Calculated properties

Ti3SnC2Ge2 (space group Pmm2, no. 25)
functional: SevenNet-0 (machine-learned potential)
remark: doubtful: it relaxed to a cell whose proportions differ from the given one's by over 8%
frequency of the lowest Γ-point optical mode (negative values denote imaginary frequencies): -45.63 cm-1

Hg3ZnCu4La2 (space group C222, no. 21)
functional: r²SCAN
near-Fermi-level density of states (DOS, window half-width ≈ 0.4 eV): 0.599 states/eV per atom
GH: 19.24 GPa
polycrystalline Young's modulus (Hill): 53.48 GPa
largest normal-mode wavenumber at the simulation cell's Brillouin-zone center: 217.4 cm-1
Hill-averaged Poisson ratio: 0.390
vL (polycrystal): 3.296 km/s

RuBa2H6 (space group Fm-3m, no. 225)
functional: r²SCAN
low-frequency dielectric constant: 10.7

InKSe2 (space group I-4m2, no. 119)
functional: TPSS
heat of formation: -0.91 eV/atom

Pd3VTi2Ge3 (space group Amm2, no. 38)
functional: HSE
remark: not the ground state; doubtful
heat of formation: -0.64 eV/atom

VLiF6 (space group C2/m, no. 12), [001] axis strained uniaxially by -1.2%
functional: PET-OMAD-S (machine-learned potential)
E_strained − E_unstrained: 0.160 meV per atom
longitudinal stress in uniaxial tension (+) or compression (−): -0.347 GPa

ordered Mg0.75Zn0.25O (space group Cmmm, no. 65), (001)-plane biaxial strain: +1.2%
functional: GGA-PBEsol
E_strained − E_unstrained: 2.627 meV per atom
half-trace of the in-plane stress tensor (compression negative): 4.189 GPa

ZnMg3Ge4As8 (space group P1, no. 1)
functional: rev-vdW-DF2
harmonic average of the effective mass of holes over crystal directions: 0.126 m_e

NiIrZrZn (space group F-43m, no. 216), keeping the MgZrIrNi lattice
functional: HSE
calculated VBM–CBM gap: 0.00 eV

Mn2VTa3Ti4 (space group Amm2, no. 38)
functional: MACE-MPA-0 (machine-learned potential)
θD from elastic constants: 239.9 K

SnInNi2 (space group Cmcm, no. 63)
functional: r²SCAN
near-Fermi-level density of states (DOS, window half-width ≈ 0.2 eV): 0.276 states/eV per atom

Zr3Lu (space group P4/mmm, no. 123)
functional: r²SCAN
heat of formation: 0.08 eV/atom